First-principles data

BiNO5Sr (P1, triclinic), neutral O-site vacancy (V_{O}) (site 6 of 6), simulation box of 32 atoms by HSE06 hybrid DFT -> mean radial displacement of the defect's first coordination shell (positive outward) -0.217 Å, maximum change in position of a host atom 0.273 Å
MnTa2W(1 1 0) surface (P4/mmm, tetragonal), film thickness 6.6 Å by r2SCAN meta-GGA (remark: doubtful) -> γ_surf 2.82 J m-2
Nb8Ta3 (C2/m, monoclinic), neutral Nb-site vacancy (V_{Nb}) (next to 7 Nb and 1 Ta), 33-atom cell, Ta-rich growth conditions by rev-vdW-DF2 (remark: doubtful: it includes the strain energy of another functional's geometry) -> E_f 3.01 eV
Al4Co2TaTi (P4mm, tetragonal), neutral Ti-on-Ta antisite defect (Ti_{Ta}), simulation box of 32 atoms by r2SCAN+rVV10 -> DOS near EF (about ±0.4 eV) 0.624 states/eV per atom
RbScCr2O8 (C2/m), neutral Li interstitial, 36-atom cell by evGW@r2SCAN -> computed energy gap between occupied and unoccupied states 3.531 eV
AlGa3NP3 (P3m1, trigonal), substitutional Zn impurity at the Ga site (Zn_{Ga}) (next to 1 N), 1 of 12 replaced by r2SCAN0 (remark: doubtful) -> computed widest band gap in the vicinity of the Fermi level 0.213 eV, computed energy gap between occupied and unoccupied states 0.000 eV, total spin magnetic moment of the cell 0.001 Bohr magnetons, largest atomic spin magnetic moment 0.001 Bohr magnetons
Pt2NiGe4 (R-3m), (11-20) surface, 9.8 Å film by SOGGA -> DOS near EF (about ±0.2 eV) 0.466 states/eV per atom
HfTe (P-6m2), (11-20) surface, 9.2 Å film by r2SCAN meta-GGA -> nearest-neighbor distance averaged over all atoms 2.859 Å, film thickness (nucleus to nucleus) 8.279 Å, shortest interatomic distance d_min 2.833 Å